When the (100) surface of ZrTiSn (I4/mmm) (7.9 Å film) is calculated with HSE06, the electronic DOS in a window of about ±0.2 eV centered on the Fermi energy is 0.609 states/eV per atom and the spin polarization around the Fermi energy is 4.94 %. We ran SG4 on the (010) surface of Ta10Nb3 (P-1) (10.8 Å film) and found that its work function is 3.82 eV. We ran r²SCAN on Ga$_4$Au$_3$Sr$_2$Sb (C222) and found that its lattice parameter a is 6.342 Å, its cell parameter along the b axis is 6.396 Å and its c-axis length is 11.00 Å. We ran PBEsol on a Cl substitutional on Se (site 1 of 3) in wurtz-stannite Cu$_2$MgSiSe$_4$ (1-in-16 replacement) and found that its calculated ε(lowest unoccupied) − ε(highest occupied) is 0.115 eV.